CuAgBr2 (copper silver bromide) (P-4m2) was studied in DFT-LDA, where its bulk modulus equals 52 GPa.